Computed values

HSE06 (on a learned potential's structures, which DFT didn't relax again where its forces were small, with any size correction from that potential's own relaxations, and in HSE06's lattice) run on Al2VO5 (space group Cmcm) (remark: here with no correction for the supercell's size) finished: activation energy for oxygen migration in all three dimensions by the vacancy mechanism, calculated with HSE06 = 1.44 eV
a search for hops corrected in HSE06 (with a learned potential, which alone relaxed some or all structures) run on YPaO4 (space group I4_1/amd), ion: O, by: vacancy, directions: 3 (remark: here with no correction for the supercell's size) finished: activation energy for oxygen migration in all three dimensions by the vacancy mechanism, calculated with HSE06 = 0.37 eV
a search for hops corrected in HSE06 (with a learned potential, which alone relaxed some or all structures) run on BaLa2NiO5 (space group Immm), ion: O, by: vacancy, directions: 3 (remark: here with no correction for the supercell's size) finished: activation energy for oxygen migration in all three dimensions by the vacancy mechanism, calculated with HSE06 = 0.81 eV
HSE06 (on a learned potential's structures, which DFT didn't relax again where its forces were small, with any size correction from that potential's own relaxations, and in HSE06's lattice) run on orthorhombic LaGaO3 (space group Pnma), ion: O, by: vacancy, directions: 3 (remark: here with no correction for the supercell's size) finished: activation energy for oxygen migration in all three dimensions by the vacancy mechanism, calculated with HSE06 = 0.39 eV
a search for hops corrected in HSE06 (with a learned potential, which alone relaxed some or all structures) run on NiTiO3 (space group R3c), ion: O, by: vacancy, directions: 3 finished: activation energy for oxygen migration in all three dimensions by the vacancy mechanism, calculated with HSE06 = 1.02 eV
HSE06 (on a learned potential's structures, which DFT didn't relax again where its forces were small, with any size correction from that potential's own relaxations, and in HSE06's lattice) run on CaTiO3 (space group R3c), ion: O, by: vacancy, directions: 3 (remark: here with no correction for the supercell's size) finished: activation energy for oxygen migration in all three dimensions by the vacancy mechanism, calculated with HSE06 = 0.38 eV
HSE06 (on a learned potential's structures, which DFT didn't relax again where its forces were small, with any size correction from that potential's own relaxations, and in HSE06's lattice) run on CaGeO3 perovskite (space group Pnma), ion: O, by: vacancy, directions: 3 (remark: here with no correction for the supercell's size) finished: activation energy for oxygen migration in all three dimensions by the vacancy mechanism, calculated with HSE06 = 0.29 eV
HSE06 (on a learned potential's structures, which DFT didn't relax again where its forces were small, with any size correction from that potential's own relaxations, and in HSE06's lattice) run on Sr4HfTi3O12 (space group I4_1/a), ion: O, by: vacancy, directions: 3 (remark: here with no correction for the supercell's size) finished: activation energy for oxygen migration in all three dimensions by the vacancy mechanism, calculated with HSE06 = 0.38 eV
HSE06 (on a learned potential's structures, which DFT didn't relax again where its forces were small, with any size correction from that potential's own relaxations, and in HSE06's lattice) run on LiNbO3-type ZnTiO3 (space group R3c), ion: O, by: vacancy, directions: 3 finished: activation energy for oxygen migration in all three dimensions by the vacancy mechanism, calculated with HSE06 = 0.95 eV
a search for hops corrected in HSE06 (with a learned potential, which alone relaxed some or all structures) run on cubic perovskite STO, ion: O, by: vacancy, directions: 3 (remark: here with no correction for the supercell's size) finished: activation energy for oxygen migration in all three dimensions by the vacancy mechanism, calculated with HSE06 = 0.35 eV
a search for hops corrected in HSE06 (with a learned potential, which alone relaxed some or all structures) run on bixbyite-type aluminum oxide, ion: O, by: vacancy, directions: 3 finished: activation energy for oxygen migration in all three dimensions by the vacancy mechanism, calculated with HSE06 = 0.68 eV
a search for hops corrected in HSE06 (with a learned potential, which alone relaxed some or all structures) run on La3Ga2CrO9 (space group C2), ion: O, by: vacancy, directions: 3 (remark: here with no correction for the supercell's size) finished: activation energy for oxygen migration in all three dimensions by the vacancy mechanism, calculated with HSE06 = 0.49 eV